DFT (r2SCAN) run on δ-molybdenum mononitride in P6_3mc, (10-10) face finished: surface energy σ = 2.30 J/m^2
DFT (r2SCAN) run on ScTiMn4 in R3m, (11-23) surface finished: surface energy σ = 1.76 J/m^2
r2SCAN+rVV10 run on TiMoCo2Ge2 in P-4m2, (201) surface, no spin (remark: may be polar) finished: surface energy σ = 2.82 J/m^2
DFT (r2SCAN) run on LiZnCo4Mo2N8 in P-42m, (111) surface finished: surface energy σ = 1.42 J/m^2
DFT (r2SCAN) run on orthorhombic-I hafnium(IV) oxide, (011) face finished: surface energy σ = 1.68 J/m^2
DFT (r2SCAN) run on Ta2WC3 in P-3m1, (01-12) face finished: surface energy σ = 1.42 J/m^2
DFT (r2SCAN) run on CuCr4VOS7 in R3m, (01-15) face (remark: may be polar) finished: surface energy σ = 0.99 J/m^2
DFT (r2SCAN) run on HfTe in I4_1md, (107) face finished: surface energy σ = 1.17 J/m^2
DFT (r2SCAN) run on AgCuAl2S4 in Pc, (010) face finished: surface energy σ = 0.59 J/m^2
DFT (r2SCAN) run on niobium oxide phosphate in Cc, (110) face finished: surface energy σ = 1.03 J/m^2
DFT (PBEsol) run on NbMoFeRu3ZnSn in P4/nmm, (001) face finished: surface energy σ = 2.39 J/m^2
DFT (r2SCAN) run on Ba4Be4Si19 in I-43m, (611) surface (remark: may be polar) finished: surface energy σ = 1.20 J/m^2
r2SCAN+rVV10 run on AgMn2AlTe4 in C2, (001) surface finished: surface energy σ = 0.15 J/m^2
DFT (r2SCAN) run on Y2MgTe4 in Fd-3m, (311) surface finished: surface energy σ = 0.53 J/m^2
r2SCAN+U run on MgTi4V7O16 in R-3m, (10-14) face finished: surface energy σ = 1.58 J/m^2
DFT (r2SCAN) run on MgTiO2 in R-3m, (10-14) face finished: surface energy σ = 0.89 J/m^2